CF₂OS in P2₁/c | vdW-DF2 | electron effective mass m*: 4.88 m0
TiRuAl₂ in F4̄3m, +2.25% biaxial strain in the (111) plane | GGA-PBEsol (remark: doubtful: the gap is so narrow that the bands may be inverted) | electron effective mass m*: 0.36 m0
C₁₄H₁₆N₂O₆ in P1̄, at 4 GPa | r²SCAN+D3(BJ) (remark: doubtful) | electron effective mass m*: 3.34 m0
NaLaHf₂O₆ in P4/mmm | GGA-PBEsol (remark: doubtful) | electron effective mass m*: 0.58 m0